Simulation summary

1. Hf$_2$TeS$_6$ (space group C2/m): HSE06 + spin-orbit coupling intrinsic charge-carrier density (n$_i$, 900 K) 3.9e+15 cm⁻³
2. Ba$_2$ZnSbP (space group P2$_1$/m): r2SCAN + spin-orbit coupling (remark: The undoped crystal's own electrons and holes change the coefficient by 10 μV/K or more up to 10¹⁸ per cm³ at 600 K and up to 10¹⁹ at 900 K, and the second set's often at heavier doping and lower temperature too. Those values hang on the gap, and on giving electrons and holes the same relaxation time. r2SCAN usually makes a gap too narrow. HSE06 gives these bands a gap of 0.92 eV) intrinsic charge-carrier density (n$_i$, 600 K) 1.5e+17 cm⁻³, intrinsic charge-carrier density (n$_i$, 900 K) 2.4e+18 cm⁻³
3. antiperovskite Sr$_3$SnO (space group Pm$\bar{3}$m): HSE06 + spin-orbit coupling intrinsic charge-carrier density (n$_i$, 300 K) 9.3e+17 cm⁻³, intrinsic charge-carrier density (n$_i$, 600 K) 4.1e+18 cm⁻³, intrinsic charge-carrier density (n$_i$, 900 K) 1.1e+19 cm⁻³
4. BaTaO$_2$N (space group P4/mmm): r2SCAN + spin-orbit coupling (remark: The undoped crystal's own electrons and holes change the coefficient by 10 μV/K or more up to 10¹⁹ per cm³ at 900 K, and the second set's often at heavier doping and lower temperature too. Those values hang on the gap, and on giving electrons and holes the same relaxation time. r2SCAN usually makes a gap too narrow. HSE06 gives these bands a gap of 1.43 eV) intrinsic charge-carrier density (n$_i$, 300 K) 3.7e+13 cm⁻³, intrinsic charge-carrier density (n$_i$, 600 K) 6.9e+16 cm⁻³, intrinsic charge-carrier density (n$_i$, 900 K) 1.5e+18 cm⁻³
5. InAlSe$_2$ (space group C2/c): r2SCAN + spin-orbit coupling (remark: The undoped crystal's own electrons and holes change the coefficient by 10 μV/K or more up to 10¹⁸ per cm³ at 600 K and up to 10¹⁹ at 900 K, and the second set's often at heavier doping and lower temperature too. Those values, of which some even have their sign reversed, hang on the gap, and on giving electrons and holes the same relaxation time. r2SCAN usually makes a gap too narrow. HSE06 gives these bands a gap of 0.56 eV) intrinsic charge-carrier density (n$_i$, 300 K) 6.5e+15 cm⁻³, intrinsic charge-carrier density (n$_i$, 600 K) 6.7e+17 cm⁻³, intrinsic charge-carrier density (n$_i$, 900 K) 4.3e+18 cm⁻³
6. ZnIn$_2$SnSb$_4$ (space group I$\bar{4}$2m): r2SCAN + spin-orbit coupling (remark: The undoped crystal's own electrons and holes change the coefficient by 10 μV/K or more up to 10¹⁹ per cm³ at 300 K, up to 10¹⁹ at 600 K and up to 10²⁰ at 900 K, and the second set's often at heavier doping and lower temperature too. Those values, of which some even have their sign reversed, hang on the gap, and on giving electrons and holes the same relaxation time. r2SCAN usually makes a gap too narrow. HSE06 gives these bands a gap of 0.22 eV) intrinsic charge-carrier density (n$_i$, 300 K) 4e+17 cm⁻³, intrinsic charge-carrier density (n$_i$, 600 K) 3.4e+18 cm⁻³, intrinsic charge-carrier density (n$_i$, 900 K) 1.1e+19 cm⁻³
7. Ga$_4$AlSb$_5$ (space group R3m): HSE06 + spin-orbit coupling intrinsic charge-carrier density (n$_i$, 600 K) 5e+15 cm⁻³, intrinsic charge-carrier density (n$_i$, 900 K) 1.7e+17 cm⁻³
8. Nb$_2$NiRuSn$_2$ (space group I$\bar{4}$2d): r2SCAN + spin-orbit coupling (remark: The undoped crystal's own electrons and holes change the coefficient by 10 μV/K or more up to 10¹⁹ per cm³ at 600 K and up to 10²⁰ at 900 K, and the second set's often at heavier doping and lower temperature too. Those values, of which some even have their sign reversed, hang on the gap, and on giving electrons and holes the same relaxation time. HSE06 gives these bands a gap of 0.58 eV) intrinsic charge-carrier density (n$_i$, 300 K) 1.7e+16 cm⁻³, intrinsic charge-carrier density (n$_i$, 600 K) 1.9e+18 cm⁻³, intrinsic charge-carrier density (n$_i$, 900 K) 1.6e+19 cm⁻³
9. CdSnSbP (space group I212121): r2SCAN + spin-orbit coupling (remark: The undoped crystal's own electrons and holes change the coefficient by 10 μV/K or more up to 10¹⁸ per cm³ at 300 K, up to 10¹⁹ at 600 K and up to 10²⁰ at 900 K, and the second set's often at heavier doping and lower temperature too. Those values, of which some even have their sign reversed, hang on the gap, and on giving electrons and holes the same relaxation time. r2SCAN usually makes a gap too narrow. HSE06 gives these bands a gap of 0.28 eV) intrinsic charge-carrier density (n$_i$, 300 K) 3.2e+17 cm⁻³, intrinsic charge-carrier density (n$_i$, 600 K) 1.9e+18 cm⁻³, intrinsic charge-carrier density (n$_i$, 900 K) 6.3e+18 cm⁻³
10. BaU$_2$O$_7$ (space group I4$_1$/amd): r2SCAN + spin-orbit coupling (remark: The holes are so heavy that they may hop rather than move in bands, which the calculation assumes) intrinsic charge-carrier density (n$_i$, 900 K) 1.3e+16 cm⁻³
11. YCuSnSeS$_2$ (space group Cmcm): HSE06 + spin-orbit coupling intrinsic charge-carrier density (n$_i$, 900 K) 8.1e+15 cm⁻³
12. Ge8Te7Se (space group R3m): HSE06 + spin-orbit coupling intrinsic charge-carrier density (n$_i$, 300 K) 4.2e+14 cm⁻³, intrinsic charge-carrier density (n$_i$, 600 K) 2e+17 cm⁻³, intrinsic charge-carrier density (n$_i$, 900 K) 2.4e+18 cm⁻³
13. Ca$_2$ZnPN (space group P2$_1$/m): r2SCAN + spin-orbit coupling intrinsic charge-carrier density (n$_i$, 600 K) 1.4e+15 cm⁻³, intrinsic charge-carrier density (n$_i$, 900 K) 1.2e+17 cm⁻³
14. TiSe$_3$ (space group P2$_1$/m): r2SCAN + spin-orbit coupling (remark: The undoped crystal's own electrons and holes change the coefficient by 10 μV/K or more up to 10¹⁹ per cm³ at 300 K, up to 10²⁰ at 600 K and up to 10²⁰ at 900 K, and the second set's often at heavier doping and lower temperature too. Those values, of which some even have their sign reversed, hang on the gap, and on giving electrons and holes the same relaxation time. r2SCAN usually makes a gap too narrow. HSE06 gives these bands a gap of 0.46 eV) intrinsic charge-carrier density (n$_i$, 300 K) 3.3e+18 cm⁻³, intrinsic charge-carrier density (n$_i$, 600 K) 3.7e+19 cm⁻³, intrinsic charge-carrier density (n$_i$, 900 K) 1.1e+20 cm⁻³
15. LiBiPd2O4 (space group P4/nmm): HSE06 + spin-orbit coupling intrinsic charge-carrier density (n$_i$, 900 K) 2.9e+15 cm⁻³
16. ZnMoN$_2$ (space group P6$_3$mc): r2SCAN + spin-orbit coupling (remark: The undoped crystal's own electrons and holes change the coefficient by 10 μV/K or more up to 10¹⁹ per cm³ at 300 K, up to 10²⁰ at 600 K and up to 10²⁰ at 900 K, and the second set's often at heavier doping and lower temperature too. Those values, of which some even have their sign reversed, hang on the gap, and on giving electrons and holes the same relaxation time. r2SCAN usually makes a gap too narrow. HSE06 gives these bands a gap of 0.53 eV) intrinsic charge-carrier density (n$_i$, 300 K) 5.5e+18 cm⁻³, intrinsic charge-carrier density (n$_i$, 600 K) 2.8e+19 cm⁻³, intrinsic charge-carrier density (n$_i$, 900 K) 6.6e+19 cm⁻³
17. InAlAs$_2$ (space group R3m): r2SCAN + spin-orbit coupling intrinsic charge-carrier density (n$_i$, 600 K) 3.9e+14 cm⁻³, intrinsic charge-carrier density (n$_i$, 900 K) 2.7e+16 cm⁻³
18. Ti$_3$B$_4$ (space group Immm): HSE06 + spin-orbit coupling intrinsic charge-carrier density (n$_i$, 300 K) 1.2e+22 cm⁻³, intrinsic charge-carrier density (n$_i$, 600 K) 1.2e+22 cm⁻³, intrinsic charge-carrier density (n$_i$, 900 K) 1.2e+22 cm⁻³
19. orthorhombic SiP$_2$ (space group Pbam): HSE06 + spin-orbit coupling intrinsic charge-carrier density (n$_i$, 900 K) 1.7e+15 cm⁻³
20. half-Heusler DyNiBi: r2SCAN + spin-orbit coupling (remark: The undoped crystal's own electrons and holes change the coefficient by 10 μV/K or more up to 10¹⁸ per cm³ at 300 K, up to 10¹⁹ at 600 K and up to 10²⁰ at 900 K, and the second set's often at heavier doping and lower temperature too. Those values, of which some even have their sign reversed, hang on the gap, and on giving electrons and holes the same relaxation time. In the DFT code and without spin-orbit coupling, HSE06 gives these bands a gap of 0.31 eV) intrinsic charge-carrier density (n$_i$, 300 K) 2.8e+17 cm⁻³, intrinsic charge-carrier density (n$_i$, 600 K) 8.7e+18 cm⁻³, intrinsic charge-carrier density (n$_i$, 900 K) 3.5e+19 cm⁻³
21. Ca$_2$VN$_3$ (space group C2/c): r2SCAN + spin-orbit coupling intrinsic charge-carrier density (n$_i$, 900 K) 2.6e+15 cm⁻³
22. BaMg$_2$Sb$_2$ (space group P$\bar{3}$m1): r2SCAN + spin-orbit coupling (remark: The undoped crystal's own electrons and holes change the coefficient by 10 μV/K or more up to 10¹⁸ per cm³ at 900 K, and the second set's often at heavier doping and lower temperature too. Those values hang on the gap, and on giving electrons and holes the same relaxation time. r2SCAN usually makes a gap too narrow. HSE06 gives these bands a gap of 1.14 eV) intrinsic charge-carrier density (n$_i$, 600 K) 4e+15 cm⁻³, intrinsic charge-carrier density (n$_i$, 900 K) 2e+17 cm⁻³
23. BaAg$_2$SiSeS$_3$ (space group P1): r2SCAN + spin-orbit coupling intrinsic charge-carrier density (n$_i$, 600 K) 1.1e+14 cm⁻³, intrinsic charge-carrier density (n$_i$, 900 K) 1.2e+16 cm⁻³
24. BiTeCl (space group P63mc): r2SCAN + spin-orbit coupling (remark: The undoped crystal's own electrons and holes change the coefficient by 10 μV/K or more up to 10¹⁸ per cm³ at 600 K and up to 10¹⁹ at 900 K, and the second set's often at heavier doping and lower temperature too. Those values, of which some even have their sign reversed, hang on the gap, and on giving electrons and holes the same relaxation time. r2SCAN usually makes a gap too narrow. HSE06 gives these bands a gap of 0.78 eV) intrinsic charge-carrier density (n$_i$, 300 K) 5.9e+13 cm⁻³, intrinsic charge-carrier density (n$_i$, 600 K) 6e+16 cm⁻³, intrinsic charge-carrier density (n$_i$, 900 K) 9e+17 cm⁻³
25. half-Heusler TbNiSb: HSE06 intrinsic charge-carrier density (n$_i$, 300 K) 4e+15 cm⁻³, intrinsic charge-carrier density (n$_i$, 600 K) 1e+18 cm⁻³, intrinsic charge-carrier density (n$_i$, 900 K) 8.3e+18 cm⁻³
26. SrCa$_3$Si$_2$ (space group Pmc2$_1$): r2SCAN + spin-orbit coupling (remark: The undoped crystal's own electrons and holes change the coefficient by 10 μV/K or more up to 10¹⁸ per cm³ at 600 K and up to 10¹⁹ at 900 K, and the second set's often at heavier doping and lower temperature too. Those values, of which some even have their sign reversed, hang on the gap, and on giving electrons and holes the same relaxation time. r2SCAN usually makes a gap too narrow. HSE06 gives these bands a gap of 0.81 eV) intrinsic charge-carrier density (n$_i$, 600 K) 1e+17 cm⁻³, intrinsic charge-carrier density (n$_i$, 900 K) 2e+18 cm⁻³
27. Sr$_2$AgBi (space group Fm$\bar{3}$m): r2SCAN + spin-orbit coupling (remark: The undoped crystal's own electrons and holes change the coefficient by 10 μV/K or more up to 10¹⁹ per cm³ at 300 K, up to 10²⁰ at 600 K and up to 10²⁰ at 900 K, and the second set's often at heavier doping and lower temperature too. Those values, of which some even have their sign reversed, hang on the gap, and on giving electrons and holes the same relaxation time. r2SCAN usually makes a gap too narrow. HSE06 gives these bands a gap of 0.04 eV) intrinsic charge-carrier density (n$_i$, 300 K) 4.3e+18 cm⁻³, intrinsic charge-carrier density (n$_i$, 600 K) 2.4e+19 cm⁻³, intrinsic charge-carrier density (n$_i$, 900 K) 6.6e+19 cm⁻³
28. Ba$_2$Cu$_3$P$_4$ (space group Ibam): r2SCAN + spin-orbit coupling (remark: The undoped crystal's own electrons and holes change the coefficient by 10 μV/K or more up to 10²¹ per cm³ at 300 K, up to 10²¹ at 600 K and up to 10²¹ at 900 K, and the second set's often at heavier doping and lower temperature too. Those values, of which some even have their sign reversed, hang on the overlap, and on giving electrons and holes the same relaxation time. r2SCAN can close a real gap. HSE06 gives these bands no gap) intrinsic charge-carrier density (n$_i$, 300 K) 1.5e+21 cm⁻³, intrinsic charge-carrier density (n$_i$, 600 K) 1.6e+21 cm⁻³, intrinsic charge-carrier density (n$_i$, 900 K) 1.6e+21 cm⁻³
29. HgZnS$_2$ (space group Cm): HSE06 + spin-orbit coupling intrinsic charge-carrier density (n$_i$, 900 K) 2.2e+15 cm⁻³
30. double half-Heusler Ti$_2$Ni$_2$InSb: HSE06 + spin-orbit coupling intrinsic charge-carrier density (n$_i$, 300 K) 8.4e+14 cm⁻³, intrinsic charge-carrier density (n$_i$, 600 K) 8.6e+17 cm⁻³, intrinsic charge-carrier density (n$_i$, 900 K) 1.2e+19 cm⁻³
31. Ag$_2$InF$_5$ (space group Cmcm): r2SCAN + spin-orbit coupling (remark: The undoped crystal's own electrons and holes change the coefficient by 10 μV/K or more up to 10¹⁸ per cm³ at 900 K, and the second set's often at heavier doping and lower temperature too. Those values hang on the gap, and on giving electrons and holes the same relaxation time. r2SCAN usually makes a gap too narrow. HSE06 gives these bands a gap of 2.94 eV; The holes are so heavy that they may hop rather than move in bands, which the calculation assumes) intrinsic charge-carrier density (n$_i$, 900 K) 2.2e+16 cm⁻³
32. cubic BaBiO3 (space group Fm-3m): r2SCAN + spin-orbit coupling (remark: The undoped crystal's own electrons and holes change the coefficient by 10 μV/K or more up to 10²⁰ per cm³ at 300 K, up to 10²¹ at 600 K and up to 10²¹ at 900 K, and the second set's often at heavier doping and lower temperature too. Those values, of which some even have their sign reversed, hang on the overlap, and on giving electrons and holes the same relaxation time. r2SCAN can close a real gap. HSE06 gives these bands a gap of 0.26 eV) intrinsic charge-carrier density (n$_i$, 300 K) 6.6e+19 cm⁻³, intrinsic charge-carrier density (n$_i$, 600 K) 1.2e+20 cm⁻³, intrinsic charge-carrier density (n$_i$, 900 K) 1.8e+20 cm⁻³